Simulation summary

Fe3CoPdNi (Amm2), (010) surface, 7.4 Å film | PBE | magnetic moment: 1.88 Bohr magnetons per atom
SnSiO4 (I-4) | PBE | ΔE_f: -2.03 eV atom⁻¹
ordered W0.5Mo0.5Si2, (100) thin film, t_film ≈ 8 Å, surface ∥ parent {001}_tet | PBE | lattice parameter a: 3.222 Å | b-axis lattice constant: 6.443 Å | average distance from each atom to its closest neighbor: 2.549 Å | z_max − z_min of the atomic positions: 6.350 Å
SnOS (P213), substitutional fluorine impurity at the oxygen site (F_O), on 1 of 16 sublattice sites | SevenNet-0 (machine-learned potential) | substitution energy: -0.76 eV